DFT results

| crystal | space group | theory | result |
|---|---|---|---|
| Zr4C2Se | R-3m | DFT (r2SCAN) | resistivity–mean free path product along the worst axis 138 ×10⁻¹⁶ Ω m²; transport spin polarization P_t 24 % |
| MgFePd4Ga2 | P4/mmm | DFT (r2SCAN) | electric field gradient V_zz at Mg 0.06 ×10²¹ V/m²; EFG asymmetry parameter η at the Mg site 0.00; absolute value of the nuclear quadrupole coupling constant of magnesium 0.283 MHz; maximum magnesium nuclear quadrupole resonance (NQR) frequency 0.085 MHz; electric field gradient V_zz at Fe 2.07 ×10²¹ V/m²; EFG asymmetry parameter η at the Fe site 0.00 |
| SrCa8Sb6 | R-3 | r2SCAN+rVV10 | volume 34 A^3/atom |
| Li2GeV2SiO10 | Pm | DFT (r2SCAN) | hole eff. mass (8° from c) 1.3 mₑ; m*_h,b 1.9 mₑ; hole mass 8° off the bc-plane normal 13 mₑ |
| WCl4 (tungsten tetrachloride) | P-1 | r2SCAN+U+rVV10 | elastic constant C24 1.5 GPa; elastic constant C25 -0.4 GPa; elastic constant C26 10.5 GPa; elastic constant C34 -1.0 GPa; elastic constant C35 1.5 GPa; elastic constant C36 0.7 GPa |
| Pt2Ag2Au5 | P-1 | DFT (r2SCAN) | elastic shear modulus 34.2 GPa; elastic modulus 95.9 GPa; Poisson ratio 0.40; ρ 17.4 g/cm3; inverse volume compressibility 164 GPa; universal anisotropic index 0.99 |
| RhCu3Ga3 | P63/m | DFT (r2SCAN) | absorptive part of the interband relative permittivity at 3 eV 16; absorptive part of the interband relative permittivity at 5 eV 9.3 |
| WFePt2 | P4/mmm | DFT (r2SCAN) | net magnetic moment μ 0.0 μ_B/atom |
| Na4Li5(BO3)3 | C2/c | DFT (r2SCAN) | formation energy per atom -2.3 eV/atom |
| K2Re3S6 | C2/c | DFT (r2SCAN) | average Bader volume of K 20.9 Å³; average Bader volume of Re 13.4 Å³; average Bader volume of S 26.5 Å³ |
| Ba2(HF)3(AsF6)(BF4)2F | P63/mmc | DFT (r2SCAN) | energy offset between the first and second valence bands 0.00 eV |
| KYB12 | Fm-3m | DFT (r2SCAN) | calculated bandgap energy 0.0 eV |
| MnFe3Si8 | P4/mmm | DFT (r2SCAN) | average Bader charge of Mn -0.15 e; average Bader charge of Fe -0.54 e; average Bader charge of Si 0.22 e |
| RaPt2O6 | P-31m | DFT (r2SCAN) | calculated bandgap energy 0.0 eV |
| V2WSe6 | C2/m | hybrid DFT (HSE06) | calculated bandgap energy 0.0 eV |
| CrNi5Sb | P4/mmm | DFT (r2SCAN) | absorptive part of the interband relative permittivity at 0.5 eV 85; absorptive part of the interband relative permittivity at 0.75 eV 76; absorptive part of the interband relative permittivity at 1 eV 55; absorptive part of the interband relative permittivity at 1.25 eV 51; absorptive part of the interband relative permittivity at 1.5 eV 46; absorptive part of the interband relative permittivity at 2 eV 27 |
| HfZrBiAs | P-6m2 | DFT (r2SCAN) | n(Hf 5d) per atom summed over filled states 3.1; E_F-referenced center of mass of the occupied Hf 5d partial DOS -2.86 eV; n(Zr 4d) per atom summed over filled states 3.2; E_F-referenced center of mass of the occupied Zr 4d partial DOS -2.53 eV; n(Bi 6s) per atom summed over filled states 1.6; E_F-referenced center of mass of the occupied Bi 6s partial DOS -11.33 eV |
| Sc6Ni5Ag | Cmmm | DFT (r2SCAN) | electric field gradient V_zz at Ag 0.96 ×10²¹ V/m²; EFG asymmetry parameter η at the Ag site 0.10 |
| La2YInO | P4/mmm | r2SCAN+rVV10 | n(La 5d) per atom summed over filled states 2.1; E_F-referenced center of mass of the occupied La 5d partial DOS -1.94 eV; n(La 4f) per atom summed over filled states 0.1; E_F-referenced center of mass of the occupied La 4f partial DOS -2.31 eV; n(Y 4d) per atom summed over filled states 1.8; E_F-referenced center of mass of the occupied Y 4d partial DOS -1.92 eV |
| Ba8Ti3Nb4O24 | P3m1 | r2SCAN shifted to the HSE06 gap | refractive index extrapolated to infinite wavelength 2.15; high-frequency dielectric constant ε_∞ 4.62; n(589 nm) 2.21; long-wavelength Δn 0.041; birefringence value (Δn) at λ = 589 nm 0.044; reciprocal dispersive power 24 |
| LiUF5 | I41/a | r2SCAN+U | E_VBM − E_VBM(opposite spin) 3.26 eV; opposite-spin CBM relative to the overall CBM 1.09 eV |
| C4H8AsOPS2 | P-1 | r2SCAN+rVV10 | m_e* at 4° from [1−10] 0.71 mₑ; m_e* at 6° from [110] 2.7 mₑ; conduction-band effective mass at 4° from the normal to the (001) plane 4.5 mₑ |
| FeCo4Ga5 | P4/mmm | DFT (r2SCAN) | K_0 162 GPa |
| ScMgPt2 | P4/mmm | DFT (r2SCAN) | DOS at E_F 0.32 per eV per atom |